Simulation summary

| Crystal | Case | Method | Remark | Bader charge of Mg (at the easiest hop's saddle) [e] | Bader volume of Mg (at the easiest hop's saddle) [Å³] | Magnetic moment of Mg (at the easiest hop's saddle) [μB] | Distance from Mg to its nearest atom (at the easiest hop's saddle) [Å] |
|---|---|---|---|---|---|---|---|
| amorphous Ti35Al15N50 with one added Mg atom | atom relaxed after insertion at the largest voids, unweighted mean over sites | r²SCAN | a learned potential made the glass | 1.67 | 5.3 | 0 | 2.02 |